Simulation summary

When the neutral Al vacancy in Ga2AlN3 (space group Cmc21) is calculated with r²SCAN, the vacancy-induced change in total magnetic moment is 3 μB.
When ZrTaN (001) (space group P4/nmm) is calculated with r²SCAN (remark: on (001), next to N and Zr), the r2SCAN H2* dissociation barrier is 0.64 eV, the r²SCAN barrier height Eb for dissociative chemisorption of gaseous H2 is 0.457 eV, the r2SCAN energy of H2 fragments coadsorbed on neighboring sites is 0.32 eV and the transition-state energy ETS for dissociative adsorption of H2 (r²SCAN) is 0.46 eV.
When the (001) surface of Sr2InTaO6 (space group P21/c) is calculated with r²SCAN, the surface energy γ is 1.27 J/m^2.
We ran r2SCAN+rVV10 on Pd2InSe3 (space group P-3m1) and found that its modulus of rigidity is 26 GPa and its Young's modulus of elasticity is 68 GPa.